r2SCAN+rVV10 predicts that the reaction Si-O + H2S → Si-SH + H-O of one molecule with one Si-O bond in fluorinated silicate glass (SiOF) containing 7 at.% F (Si36F8O68 cell) (single typical site: bond length 1.62 Å, Si under attack with 4 O neighbors, departing O with 2 Si neighbors and a bond angle of 142°) (remark: barely checked against measurements; the glass is a bond-switching model; probably about 0.2 eV too low, to judge by coupled cluster on molecules) has a relative TS energy ΔE_TS (w.r.t. the gas-phase reactant and guest-free glass) of 2.18 eV and a reaction barrier measured from the molecule's most stable state beside the bond of 2.67 eV.
rev-vdW-DF2 on r2SCAN+rVV10 geometries gives the reaction Si-C + CH3OH → Si-OCH3 + H-C of one molecule with one Si-C bond in amorphous SiOCN with 11 at.% H (Si40O40N18C10H14 model) (attack on one representative Si center with 2 O, 1 N and 1 C neighbors, breaking its 1.88 Å bond to C with 2 H and 2 Si neighbors at 106°, 106° and 129° to that bond) (remark: barely checked against measurements; the glass is a bond-switching model; probably about 0.2 eV too low, to judge by coupled cluster on molecules) a relative TS energy ΔE_TS (w.r.t. the gas-phase reactant and guest-free glass) of 1.98 eV and a reaction barrier measured from the molecule's most stable state beside the bond of 1.84 eV.
r2SCAN on r2SCAN+rVV10 geometries gives the reaction Ti-O + CH3OH → Ti-OCH3 + H-O of one molecule with one Ti-O bond in glassy TiO2 (typical-bond average, N = 3) (remark: barely checked against measurements; a learned potential made the glass; probably about 0.2 eV too low, to judge by coupled cluster on molecules; the search is unsure in glasses with a metal; at some sites the attacked bond doesn't fully break; at some sites a higher saddle may lie on the way) a relative TS energy ΔE_TS (w.r.t. the gas-phase reactant and guest-free glass) of 4.14 eV.
r2SCAN+rVV10 predicts that the reaction Ge-Se + NH3 → Ge-NH2 + H-Se of one molecule with one Ge-Se bond in glassy GeSe (lowest value found among bonds of this type) (remark: barely checked against measurements; a learned potential made the glass; probably about 0.2 eV too low, to judge by coupled cluster on molecules) has a relative TS energy ΔE_TS (w.r.t. the gas-phase reactant and guest-free glass) of 1.04 eV.